First-principles data

B20 NiSi in P2_13, point defect Al_Si, sublattice concentration 1/16 | r2SCAN+rVV10 | substitution energy: -1.06 eV
Pt2BaP in I4_1/amd, neutral point defect Vac_Ba, pure-element reservoirs, 32-atom supercell | optPBE-vdW (remark: doubtful: it includes the strain energy of another functional's geometry) | defect formation energy: 4.26 eV
VP4(001) slab in C2/c, 10.8 Å thick film | MS1 (remark: doubtful: it includes the strain energy of another functional's geometry) | surface energy: 0.93 J/m²
ordered Mg2In2.5Ga0.5(101) slab in P4/mmm, 12.8 Å thick film | LDA (remark: doubtful: the cells may differ in a second way, such as a distortion that only some of them made, so their differences needn't come from the stated change) | work function: 3.91 eV
TaTi2Sc3N6 in C2/m, point defect W_Ti, sublattice concentration 1/6 | HSE06 | density of states within about 0.4 eV of the Fermi level: 0.264 states/eV per atom
Sn3Pt7(100) slab in C2/m, 22.8 Å thick film | r²SCAN | work function: 4.53 eV
IrB in Pnma | PET-MAD-S 1.6 (machine-learned potential) | energy of formation: -0.30 eV per atom
CsCu3O2 in P-3m1, Ni substituting for Cu, 1 in 18 | HSE06 | theoretical widest gap near the Fermi level: 2.794 eV | theoretical gap between filled and empty levels: 2.794 eV | net spin moment of the cell: 1 μB | largest spin moment on one atom: 0.956 μB
ZnCo2Y2 in P4/mbm, neutral point defect Vac_Co, 30 atoms per supercell | GGA-PBEsol | largest shift of a host atom: 0.139 Å
NbZrCN in P3m1 | r²SCAN | density of states within about 0.4 eV of the Fermi level: 0.203 states/eV per atom
RhLaMgSi2 in I-4m2, point defect Bi_Si, sublattice concentration 1/10 | HISS | density of states within about 0.4 eV of the Fermi level: 0.288 states/eV per atom
CrNbSi in P-62m | PBEsol+DMFT | largest lasting moment of a d shell in the paramagnet: 0.285 μB | largest instantaneous moment of a d shell: 1.964 μB | mass enhancement of the quasiparticles: 1.294